rev-vdW-DF2 gives atomic F coadsorbed with 6.0 preadsorbed N atoms per nm² on Rh(111) (1.01 nm² cell) (remark: this method missed its lab check on clean surfaces; the layer has a lower arrangement that the search missed) an adsorption energy E_ads (negative = bound) of -3.54 eV and a weakening of adsorption relative to the clean surface (positive if weaker) of 0.23 eV.
RPA@PBEsol//r²SCAN+rVV10 predicts that CH4 adsorbed on the hydroxylated monoclinic ZrO2 (-111) surface (4.5 bridging OH/nm²) (coverage 0.75 per nm², intact) (remark: not checked against measurements) has an adsorption energy (negative if bound) of -0.18 eV.
rev-vdW-DF2//r²SCAN+rVV10 predicts that atomic N adsorbed on α-cristobalite SiO2(101) with 4.9 F per nm² (coverage 0.61 per nm²) (remark: not checked against measurements; at best metastable, as a reacted form is lower in r2SCAN+rVV10; a bond of the surface opens) has an adsorption energy (negative if bound) of -0.56 eV and an adsorption energy E_ads, with ½ E(N2) as the adsorbate reference of 4.59 eV.
optB88-vdW//rev-vdW-DF2 gives C2H4 adsorbed on the N-precovered Al-terminated θ-CuAl2(001) surface (10.9 N atoms/nm²) (1.46 nm² cell) (remark: the same calculation in rev-vdW-DF2 missed its lab check on clean surfaces; the surface itself rearranges; may include a further rebuilding of the surface) an adsorption energy E_ads (negative = bound) of -0.59 eV and a weakening of adsorption relative to the clean surface (positive if weaker) of 0.65 eV.